Computed values

According to r2SCAN+D3(BJ), a BaLaNO(100) slab (Pca2₁) (7.4 Å thick layer) has a specific surface energy of 0.8 J m⁻².
According to DFT (PBEsol), a V₄Ru₃Co(110) slab (P4/mmm) (6.3 Å thick layer) has a specific surface energy of 2.6 J m⁻².
At the HISS level, a Pd₄Cu₅(110) slab (I4/mmm) (11.3 Å thick layer) (remark: doubtful: it includes the strain energy of another functional's geometry) shows a specific surface energy of 1.4 J m⁻².
At the DFT (r2SCAN) level, a Rh₈Cu(110) slab (I4/mmm) (16.9 Å thick layer) shows a specific surface energy of 2.5 J m⁻².